DFT results

SiMe3(OH) adsorbed on α-cristobalite SiO2(101) with 4.9 single silanols per nm², intact molecule, surface coverage 0.61 nm^-2 by r2SCAN+rVV10 => shortest O-H···O hydrogen bond length, from surface H to acceptor O 1.77 Å, largest adsorption-induced change in Si-O bond length 0.030 Å, largest adsorption-induced change in O-H bond length 0.021 Å